formula  system  theory  remark  lg(D / cm² s⁻¹) at 100 °C for q = +2  lg(D / cm² s⁻¹) at 200 °C for q = +2  lg(D / cm² s⁻¹) at 300 °C for q = +2  lg(D / cm² s⁻¹) at 400 °C for q = +2
oxygen vacancy, low-density amorphous InGaZnO₄, 4.75 g/cc  S6 (168-atom structural model)  HISS + transition-state theory with r²SCAN prefactors  a learned potential made the glass; not checked against measurements  -28.4  -22.5  -18.7  -16.0